DFT results

InGaZnO4 with an amorphous structure, O atom (bonded to 2 In and 1 Ga at 1.97 to 2.08 Å), defect-free, quenched sample 2
functional: r²SCAN with semicore states
remark: such values missed their lab check; a learned potential made the glass
¹⁷O quadrupolar coupling constant C_Q: 3.50 MHz